When tetragonal Au<sub>3</sub>Sc<sub>2</sub>Y (P4/mmm) is calculated with r2SCAN, the elastic constant C<sub>11</sub> is 147 GPa, the elastic constant C<sub>12</sub> is 89.4 GPa, the elastic constant C<sub>13</sub> is 88.6 GPa, the elastic constant C<sub>33</sub> is 151 GPa, the elastic constant C<sub>44</sub> is 42.2 GPa and the elastic constant C<sub>66</sub> is 49.3 GPa. When orthorhombic BaClMnO<sub>2</sub> (Cmcm) is calculated with r²SCAN+U, the Mn–O nearest-neighbor distance is 1.89 Å, the Ba–O nearest-neighbor distance is 2.70 Å and the Mn–Cl nearest-neighbor distance is 3.01 Å. We ran r²SCAN+rVV10 on HoIBr2 (C2/m) and found that its Ho–Br nearest-neighbor distance is 2.77 Å and its Ho–I nearest-neighbor distance is 3.00 Å. When monoclinic Sb<sub>3</sub>ScY<sub>2</sub> (C2/m) is calculated with r²SCAN+rVV10, the E<sub>F</sub>-referenced center of mass of the occupied Sb 5p partial DOS is -2.34 eV. We ran r2SCAN on hexagonal Co<sub>3</sub>Ir<sub>3</sub>Mo<sub>2</sub> (P-6m2) and found that its g(E<sub>F</sub>) is 0.44 per eV per atom. When orthorhombic As<sub>2</sub>Co<sub>2</sub>Hf<sub>7</sub> (Imm2) is calculated with r2SCAN, the 5d orbital population per Hf atom (occupied states) is 3.0, the E<sub>F</sub>-referenced center of mass of the occupied Hf 5d partial DOS is -2.20 eV, the 3d orbital population per Co atom (occupied states) is 7.8, the E<sub>F</sub>-referenced center of mass of the occupied Co 3d partial DOS is -2.18 eV, the 4s orbital population per As atom (occupied states) is 1.5 and the E<sub>F</sub>-referenced center of mass of the occupied As 4s partial DOS is -11.89 eV. When tetragonal Al<sub>4</sub>InLa<sub>2</sub>Pt<sub>3</sub> (P-4m2) is calculated with r2SCAN, the unscreened Drude plasma frequency ħω_p is 4.12 eV, the lowest bare plasma energy over all polarisations is 2.52 eV, the energy of the lowest plasmon mode is 13.99 eV, the −ε<sub>1</sub>/ε<sub>2</sub> at 633 nm is 0.25, the solar absorptance at zero transmittance is 41 % and the visible light transmittance of a 10 nm film is 32 %. We ran r2SCAN on orthorhombic F<sub>6</sub>Rb<sub>2</sub>Zr (Cmcm) and found that its mean atoms-in-molecules (AIM) charge on Rb is 0.91 e, its mean atoms-in-molecules (AIM) charge on Zr is 2.88 e and its mean atoms-in-molecules (AIM) charge on F is -0.79 e. We ran r2SCAN on tetragonal Ba<sub>2</sub>MgSr<sub>2</sub> (I4/mmm) and found that its shear modulus of elasticity is 7.5 GPa, its E is 18.6 GPa, its Poisson ratio (ν) is 0.25, its theoretical density is 2.94 g/cc, its bulk modulus −V(∂P/∂V) is 12.3 GPa and its A<sub>U</sub> is 0.70. We ran r2SCAN on Mg5Au3 (I4/mcm) and found that its mean atoms-in-molecules (AIM) charge on Mg is 1.50 e and its mean atoms-in-molecules (AIM) charge on Au is -2.50 e. When Dy4Ni2InGe4 (C2/m) is calculated with r2SCAN, the shear modulus of elasticity is 62.1 GPa, the E is 154 GPa, the Poisson ratio (ν) is 0.24, the theoretical density is 9.02 g/cc, the bulk modulus −V(∂P/∂V) is 97.2 GPa and the A<sub>U</sub> is 0.28. When monoclinic O<sub>7</sub>SnTi<sub>3</sub> (P2<sub>1</sub>/m) is calculated with r2SCAN, the theoretical density is 4.71 g/cc. When LaNbMnGe2 (I-4m2) is calculated with r2SCAN, the reflectance at 450 nm is 45 %, the reflectance at 550 nm is 50 %, the reflectance at 633 nm is 47 % and the reflectance at 650 nm is 46 %. When hexagonal AlPo (P6<sub>3</sub>/mmc) is calculated with r²SCAN+rVV10, the cell volume per atom is 33.7 A^3/atom. We ran r²SCAN shifted to the HSE06 gap + spin-orbit coupling on La2H2ICl3 (P3m1) and found that its zero-frequency electronic refractive index is 2.01, its ion-clamped dielectric constant is 4.04, its real part of the complex refractive index at 589 nm is 2.07, its long-wavelength birefringence is 0.096, its 589 nm birefringence is 0.108 and its reciprocal dispersive power is 25. We ran r2SCAN on Y3Pt5Cu2 (P4/mbm) and found that its interband contribution to ε<sub>2</sub> at 3 eV is 10 and its interband contribution to ε<sub>2</sub> at 5 eV is 7.8. When trigonal Mg<sub>7</sub>Mn<sub>5</sub>O<sub>12</sub> (P3m1) is calculated with r²SCAN+U, the in-plane (ab) electron effective mass is 0.38 m₀ and the m<sub>e</sub>* along c is 7.6 m₀. We ran r2SCAN on Sr2Pd4ZnGe3 (P-4m2) and found that its spectral width of the indefinite-permittivity range is 0.00 eV and its average interband contribution to Im(ε) in the 800–2500 nm range is 36. We ran r²SCAN+rVV10 on orthorhombic AuBaTe<sub>3</sub>Y (Cmcm) and found that its mean atoms-in-molecules (AIM) charge on Ba is 1.41 e, its mean atoms-in-molecules (AIM) charge on Y is 1.87 e, its mean atoms-in-molecules (AIM) charge on Au is -0.43 e and its mean atoms-in-molecules (AIM) charge on Te is -0.95 e. When tetragonal Ba<sub>2</sub>CaPd<sub>4</sub>Sb<sub>3</sub> (P-4m2) is calculated with r²SCAN+rVV10, the volume-normalised absorption cross-section of a small spherical particle in water over 400–700 nm is 19 μm²/μm³ and the volume-normalised absorption cross-section of a small spherical particle in water over 700–1350 nm is 8.0 μm²/μm³. We ran r²SCAN+U on Cs2ThPu3O12 (R-3) and found that its mean atoms-in-molecules (AIM) charge on Cs is 0.93 e, its mean atoms-in-molecules (AIM) charge on Th is 2.80 e, its mean atoms-in-molecules (AIM) charge on Pu is 2.71 e and its mean atoms-in-molecules (AIM) charge on O is -1.07 e. We ran r2SCAN on orthorhombic LaMg<sub>10</sub>Sr (Pmmm) and found that its cell volume per atom is 27.1 A^3/atom. When triclinic FeO<sub>6</sub>SbSr<sub>2</sub> (P-1) is calculated with r²SCAN+U, the magnitude of the Fe spin magnetic moment with spin-orbit coupling is 4.01 μ_B. We ran r2SCAN on orthorhombic CuGaLa (Pnma) and found that its plasma frequency is 3.20 eV, its Fermi-surface rms average of v<sub>F</sub> is 3.75 ×10⁵ m/s, its ρ<sub>0</sub> × λ is 19.5 ×10⁻¹⁶ Ω m², its ħω_p,min is 2.79 eV, its maximum Drude plasma frequency is 3.41 eV and its ρ × λ (best axis) is 16.5 ×10⁻¹⁶ Ω m². We ran HSE06 on TlSnBr2F (P21/m) and found that its computed band gap is 3.26 eV. We ran r²SCAN+rVV10 on trigonal AsInSr (P3m1) and found that its in-plane (ab) electron effective mass is 0.28 m₀ and its m<sub>e</sub>* along c is 0.38 m₀. We ran r²SCAN+rVV10 on rhombohedral Br<sub>6</sub>K<sub>2</sub>LiSb (R-3) and found that its ab-plane hole mass is 2.2 m₀ and its m<sub>h</sub>* (∥ c) is 1.6 m₀. When triclinic Ag<sub>4</sub>Mo<sub>5</sub>O<sub>17</sub> (P-1) is calculated with r²SCAN shifted to the HSE06 gap, the absorption threshold for vertical transitions at α = 1 μm⁻¹ is 2.95 eV, the computed E<sub>onset</sub> − E<sub>g</sub> is 0.18 eV, the absorption threshold for vertical transitions at α = 10 μm⁻¹ is 3.36 eV, the α<sub>dir</sub>(589 nm) is 0.00 per μm and the ideal solar cell efficiency for a 0.5 μm thick absorber with direct absorption only is 5.2 %. We ran HSE06 on monoclinic C<sub>8</sub>H<sub>12</sub>MnN<sub>10</sub>O<sub>2</sub> (Cc) and found that its computed minimum direct energy gap is 4.46 eV. We ran r2SCAN on NiPd3Sb2 (Cmc21) and found that its Ni–Sb nearest-neighbor distance is 2.53 Å and its Pd–Sb nearest-neighbor distance is 2.60 Å. When MnFeSb (Pnma) is calculated with r2SCAN, the mean atoms-in-molecules (AIM) charge on Mn is 0.66 e, the mean atoms-in-molecules (AIM) charge on Fe is 0.01 e and the mean atoms-in-molecules (AIM) charge on Sb is -0.68 e. When the 155Gd Mössbauer effect in monoclinic Gd<sub>5</sub>N<sub>6</sub>Y (C2/m) is calculated with r2SCAN, the average Mössbauer isomer shift (IS) referenced to a source in a matrix of SmPd<sub>3</sub> is 0.42 mm/s.